When H2CdO2 (space group P-3m1) (-0.8% biaxial strain in the (0001) plane) is calculated with PBE+D3(BJ), the ε⊥ (normal to the (0001) plane) is 0.672 %.

When Nb2WMo2 (space group R-3m) (-2% biaxial strain in the (0001) plane) is calculated with r2SCAN meta-GGA, the ε⊥ (normal to the (0001) plane) is 2.672 %.

We ran DFT-LDA on ZrTiN2 (space group P3m1) (+0.5% biaxial strain in the (0001) plane) and found that its ε⊥ (normal to the (0001) plane) is -0.434 %.

We ran GGA-PBE on CoRu5 (space group P-3m1, #164) (+3% isotropic strain within the (0001) plane) and found that its ε⊥ (normal to the (0001) plane) is -1.722 %.

We ran r2SCAN meta-GGA on SnSi11 (space group P3m1, #156) (-2.25% isotropic strain within the (0001) plane) and found that its ε⊥ (normal to the (0001) plane) is 0.786 %.

We ran GGA-PBE on AlInO3 (space group R3c, #161) (+1% isotropic strain within the (0001) plane) and found that its ε⊥ (normal to the (0001) plane) is -0.665 %.

When hexagonal La2O3 (space group P-3m1) (+0.5% biaxial strain in the (0001) plane) is calculated with GGA-PBE, the ε⊥ (normal to the (0001) plane) is -0.601 %.

We ran r²SCAN+rVV10 on Ge3Bi2Te6 (space group R3m, #160) (+0.5% isotropic strain within the (0001) plane) and found that its ε⊥ (normal to the (0001) plane) is -0.593 %.

We ran GGA-PBEsol on Ni9Fe2Mn (space group P-3m1, #164) (-1.5% isotropic strain within the (0001) plane) and found that its ε⊥ (normal to the (0001) plane) is 0.854 %.

When InScN2 (space group R-3m, #166) (-2.4% isotropic strain within the (0001) plane) is calculated with GGA-PBEsol, the ε⊥ (normal to the (0001) plane) is 1.381 %.

We ran GGA-PBEsol on AlGaSb2 (space group R3m, #160) (-1% isotropic strain within the (0001) plane) and found that its ε⊥ (normal to the (0001) plane) is 0.541 %.

We ran GGA-PBEsol on Co4NbTa (space group P-6m2, #187) (+2% isotropic strain within the (0001) plane) and found that its ε⊥ (normal to the (0001) plane) is -1.529 %.

When GaIn2As2Sb (space group P-3m1, #164) (-2.4% isotropic strain within the (0001) plane) is calculated with GGA-PBE, the ε⊥ (normal to the (0001) plane) is 2.992 %.

When LuY3O6 (space group R3, #146) (+1.2% isotropic strain within the (0001) plane) is calculated with GGA-PBE, the ε⊥ (normal to the (0001) plane) is -1.144 %.

When Ga2In3Sb5 (space group R3m, #160) (+1.5% isotropic strain within the (0001) plane) is calculated with GGA-PBEsol, the ε⊥ (normal to the (0001) plane) is -0.883 %.

We ran rev-vdW-DF2 on graphite (C) (space group P63/mmc) (+1% biaxial strain in the (0001) plane) and found that its ε⊥ (normal to the (0001) plane) is 0.195 %.